First-principles data

r2SCAN+rVV10 gives the point defect Cr_i in rhombohedral indium monoselenide a nearest-neighbour Cr–Se distance, charge state +2 of 2.66 Å and a nearest-neighbour Cr–Se distance, charge state +1 of 2.71 Å.